one-shot HSE06 on r2SCAN+rVV10 orbitals and geometries run on free-standing (100) slab of polar orthorhombic (Pca21) Hf0.5Zr0.5O2 with 6 cation layers, polar axis along c, alternating Hf and Zr planes, 1 NH3 adsorbed per 26 Å² surface cell on each side (remark: not checked against measurements; sensitive to the arrangement of H; the k-mesh can miss a band edge) finished: ionization energy at the positive polar face = 6.44 eV, ionization potential of the negatively polarized surface = 6.67 eV, electron affinity χ of the positively poled surface = 1.54 eV, EA (negative polar face) = 1.78 eV, calculated Eg (counting any surface states) = 4.9 eV
one-shot HSE06 on r2SCAN+rVV10 orbitals and geometries run on free-standing TiO2 in the rutile structure (P42/mnm, (110) slab, thickness = 4 cation layers), 2 added O per 38 Å² on each face, bound as peroxide, 2×1 supercell (remark: not checked against measurements; the k-mesh can miss a band edge) finished: ionisation potential averaged over the two faces = 8.73 eV
one-shot HSE06 on r2SCAN+rVV10 orbitals and geometries run on a free-standing (001) film of 6 cation layers cut from polar orthorhombic (Pca21) ZrO2, polar axis c, with 1 × (Cl⁻ added on the positive face and H⁺ added on the negative face) per 27 Å² cell (remark: this method missed its lab check; sensitive to the arrangement of H; the k-mesh can miss a band edge) finished: IP (bulk VBM, P⁺ surface) = 7.92 eV, E_vac − E_VBM(bulk) at the negative polar surface = 7.61 eV
r2SCAN+rVV10 run on a free-standing (100) film of 4 cation layers cut from monoclinic (P21/c) HfO2, bare (remark: the same calculation in HSE06 missed its lab check; the k-mesh can miss a band edge) finished: bulk-referenced ionization potential (average of the two surfaces) = 7.94 eV